First-principles data

When Mo1 Pt2 W1 [Pmmm, #47] is calculated with rev-vdW-DF2, the volume is 15.2 Å³/atom.
When AgMg5 [P-62m] is calculated with DFT-LDA, the volume is 20.1 Å³/atom.
We ran HSE on Ga1 N3 Sc2 [I4/mmm, #139] (under 6 GPa pressure) and found that its volume is 10.5 Å³/atom.
We ran MS1 on Ca2 F1 P1 [Pmmn, #59] and found that its volume is 21.8 Å³/atom.